PET-OMat-S (machine-learned potential) run on In3GaAlSb5 (space group P1), P1 order with 47% unlike pairs finished: ΔH_f = -0.12 eV per atom
PBE+D3(BJ) run on Mo2 Te8 V1 W1 (space group No. 6) finished: ΔH_f = -0.23 eV per atom
PET-OMat-S (machine-learned potential) run on C7 Nb5 Ta2 (space group No. 12), C2/m order with 48% unlike pairs finished: ΔH_f = -0.56 eV per atom
DFT-PBEsol run on C4 Hf1 Nb2 Ta1 (space group No. 65) (remark: doubtful: it includes the strain energy of another functional's geometry) finished: ΔH_f = -0.75 eV per atom
PBE+D3(BJ) run on Ge1 S1 Se1 (space group No. 156) finished: ΔH_f = -0.23 eV per atom
DFT-PBEsol run on Hg2 Te3 Zn1 (space group No. 44) finished: ΔH_f = -0.35 eV per atom
PET-MAD-S 1.6+D3(BJ) (machine-learned potential) run on ordered SnS₀.₅Se₁.₅ (space group No. 156) finished: ΔH_f = -0.47 eV per atom
DFT-PBE run on titanium orthosilicate (space group No. 65) finished: ΔH_f = -2.73 eV per atom
PET-MAD-S 1.6 (machine-learned potential) run on Al2 N6 Sc3 Y1 (space group No. 8) finished: ΔH_f = -1.77 eV per atom
DFT-PBE run on Bi2 Cu3 P1 S6 (space group No. 164) finished: ΔH_f = -0.07 eV per atom
PET-OMat-S (machine-learned potential) run on ordered Zr₀.₅Ti₀.₅Si (space group No. 47) finished: ΔH_f = -0.51 eV per atom
DFT-PBEsol run on C2 Ge3 Pb3 (space group No. 160) (remark: doubtful: it includes the strain energy of another functional's geometry) finished: ΔH_f = 0.59 eV per atom